Task: estimate the r²SCAN result for AgRb2BrF8 (Immm).
Answer: largest phonon frequency in the Brillouin zone 623 cm-1, highest longitudinal-optic mode frequency at the Brillouin zone centre 623 cm-1, first moment of the normalized phonon density of states 220 cm-1, Debye temperature θD from the average phonon frequency 422 K, largest gap in the phonon spectrum 64 cm-1 and zero-point energy 40.9 meV/atom

Task: estimate the r2SCAN+U result for V3NiZn2O8 (C2).
Answer: largest phonon frequency in the Brillouin zone 717 cm-1, highest longitudinal-optic mode frequency at the Brillouin zone centre 697 cm-1, first moment of the normalized phonon density of states 365 cm-1, Debye temperature θD from the average phonon frequency 700 K, largest gap in the phonon spectrum 0 cm-1 and zero-point energy 67.9 meV/atom

Task: estimate the r²SCAN result for KAl(CO3)(OH)2 (Cmcm).
Answer: largest phonon frequency in the Brillouin zone 3607 cm-1, highest longitudinal-optic mode frequency at the Brillouin zone centre 3607 cm-1, first moment of the normalized phonon density of states 754 cm-1, Debye temperature θD from the average phonon frequency 1446 K, largest gap in the phonon spectrum 1916 cm-1 and zero-point energy 140.2 meV/atom

Task: estimate the r²SCAN result for CaB6 (Pm-3m) (remark: may be too low, without LO-TO splitting).
Answer: largest phonon frequency in the Brillouin zone 1282 cm-1

Task: estimate the r²SCAN result for FeZrSi (Pnma) (remark: may be too low, without LO-TO splitting).
Answer: largest phonon frequency in the Brillouin zone 402 cm-1

Q: What does r²SCAN give for AuLa4LiO8 (Cmmm)?
A: The largest phonon frequency in the Brillouin zone is 635 cm-1, the highest longitudinal-optic mode frequency at the Brillouin zone centre is 624 cm-1, the first moment of the normalized phonon density of states is 282 cm-1, the Debye temperature θD from the average phonon frequency is 542 K, the largest gap in the phonon spectrum is 0 cm-1 and the zero-point energy is 52.5 meV/atom.

Q: What does r²SCAN give for stannite-type SnFeAg2S4?
A: The largest phonon frequency in the Brillouin zone is 343 cm-1, the highest longitudinal-optic mode frequency at the Brillouin zone centre is 335 cm-1, the first moment of the normalized phonon density of states is 177 cm-1, the Debye temperature θD from the average phonon frequency is 340 K, the largest gap in the phonon spectrum is 29 cm-1 and the zero-point energy is 33.0 meV/atom.

Task: estimate the r²SCAN result for PtMgF6 (R-3).
Answer: largest phonon frequency in the Brillouin zone 669 cm-1, highest longitudinal-optic mode frequency at the Brillouin zone centre 669 cm-1, first moment of the normalized phonon density of states 322 cm-1, Debye temperature θD from the average phonon frequency 618 K, largest gap in the phonon spectrum 151 cm-1 and zero-point energy 59.9 meV/atom